First-principles data

clean Ge(111)-2×2 with adatoms, reaction Al(CH3)3(g) → Al(CH3)2* + CH3* (dissociative adsorption; Al(CH3)2 goes to the Ge rest atom and CH3 to the Ge adatom) at an adatom and the nearest rest atom (bare Ge and bare Ge), 1.66 nm² cell / rev-vdW-DF2//r2SCAN+rVV10 (remark: not checked against measurements) / energy of adsorption before reaction, with negative values for bound states: -0.80 eV / reaction energy relative to the separated reactants: -0.90 eV
hydroxylated α-cristobalite SiO2(101) with 4.9 single silanols per nm², reaction Ni(CO)4 → Ni(CO)3* + CO (neutral ligand's displacement), 1.63 nm² simulation cell / r2SCAN+rVV10 (remark: not checked against measurements) / energy of adsorption before reaction, with negative values for bound states: -0.50 eV / reaction energy ΔE, separated reactants → separated products: 0.86 eV / overall reaction energy at the best site found, separated reactants to separated products: 0.69 eV / energy of reaction from isolated reactants to adsorbed products, before any product desorbs: 0.67 eV / desorption energy of the gaseous product: 0.20 eV